| Crystal | Symmetry | Method | Photon energy at which the absorption coefficient reaches 10 μm⁻¹ [eV] | Reflectance at 589 nm [%] | Index of refraction n for 589 nm light | Optical constant k at λ = 589 nm | Index of refraction n for 193 nm light | Optical constant k at λ = 193 nm |
|---|---|---|---|---|---|---|---|---|
| LaAlSiO5 | C2/c | DFT-r2SCAN | 5.989 | 9.179 | 1.869 | 0.000 | 2.308 | 0.198 |